DFT results

Compound; Symmetry; Case; Method; Remark; Result
gas-phase oxidative addition Rh(C2H4)2(acac) + NH3 → RhH(C2H4)2(acac)(NH2); -; acac: acetylacetonate; ωB97X-D3(BJ); -; Hirshfeld (stockholder) charge of rhodium in the product 0.44 e
β-Ga2O3(001) slab in vacuum (6 cation layers, bulk space group C2/m); -; indexed on a 12.2 × 3.0 × 5.8 Å cell, 2×1 cell, with 1 × (O added as a peroxide) on each face per 37 Å² cell; r2SCAN+rVV10; not checked against measurements; "mean cation q_Bader (cation layer 1 from the surface, two-face average) 1.92 e; mean cation q_Bader (cation layer 2 from the surface, two-face average) 1.95 e; mean cation q_Bader (cation layer 3 from the surface, two-face average) 1.95 e"
Pt; Fm-3m; adsorbed atomic S on the (111) surface, unreconstructed, with the A step (close-packed, with a square microfacet), on the vicinal (557) surface with terraces 13.6 Å wide, one S per 8.3 Å of step, with S in the terrace's middle, in an hcp hollow, bonded to 3 Pt of the terrace; DFT (PBEsol); -; "height relative to the unrelaxed terrace 1.64 Å; minimum S-Pt distance 2.25 Å"
a-SiO2 with 4.1 F/nm²; -; ligand transfer F* + AlCl(CH3)2 → CH3* + AlFCl(CH3), which hands CH3 to a top Si atom (originally bonded to 3 O and 1 F), 1.45 nm² slab cell; ωB97M-V//r2SCAN+rVV10 with a CCSD(T) cluster correction; "not checked against measurements; one patch of a glass that a learned potential made"; "adsorption energy before reaction (negative if bound) -0.77 eV; ΔE (separated reactants → separated products) -0.55 eV; reaction energy with products still adsorbed, relative to the separated reactants -1.26 eV; reaction energy of the product desorption step 0.71 eV"
monoclinic hafnium(IV) oxide; #14; Ru dopant on a Hf site, total magnetic moment 1 μB for q = -1 and 0 μB for q = -2; HISS; such values missed their lab check; luminescence band width at 0 K for capture of an electron by the defect with charge -1 0.54 eV
diamond cubic Si; Fd-3m; Al on Si's site next to interstitial Co, charge 0, spin 1, about C3v symmetry, nucleus: Si with 3 Si at 2.35 Å, 1 Al at 2.47 Å and 1 Co at 2.70 Å, 2.7 Å from the atom with the most spin, mean of 3 alike; HSE06 hybrid DFT; -; "local spin population from Voronoi analysis 0.001 electrons; s-orbital spin population in the atom's PAW sphere 0.003 electrons; p-orbital spin population in the atom's PAW sphere -0.002 electrons; d-orbital spin population in the atom's PAW sphere 0.002 electrons"
O diffusion along the Σ13 (510)[001] symmetric tilt grain boundary in bcc Mo; -; -; r2SCAN meta-GGA; this method missed its lab check; "interstitial O migration energy along [001] 0.63 eV; interstitial O migration energy along [1-50] 2.43 eV"
reaction 2 Co(iPr-amd)2(g) + 9 Al(CH3)3(g) + 3/2 H2(g) → Co2Al9(s) + 10 CH3CHCH2(g) + 8 HCN(g) + 21 CH4(g); -; iPr-amd: N,N'-diisopropylacetamidinate; ωB97M(2) with measured sublimation enthalpies and rev-vdW-DF2's formation energy of the solid; the same calculation in ωB97M-V missed its lab check; enthalpy change of the reaction at 298 K 1.96 eV